CoNi3Si2 [P-6m2]
functional: HSE12s
density of states within about 0.2 eV of the Fermi level: 0.378 states/eV per atom

HfZrCo2Zn2 [Amm2], +3% shear strain between [010] and [100]
functional: r2SCAN
density of states within about 0.2 eV of the Fermi level: 0.520 states/eV per atom
energy relative to the unstrained cell: 4.666 meV/atom
shear stress: 3.357 GPa

monoclinic HgSnPb2Se4 [P2/m, #10]
functional: MS1
density of states within about 0.2 eV of the Fermi level: 0.130 states/eV per atom

tetragonal Zn2Pt5Nb [I4/mmm, #139], (001) biaxial strain, ε = -3%
functional: PBEsol
density of states within about 0.2 eV of the Fermi level: 0.353 states/eV per atom
energy relative to the unstrained cell: 27.06 meV/atom
mean in-plane stress, positive in tension: -10.84 GPa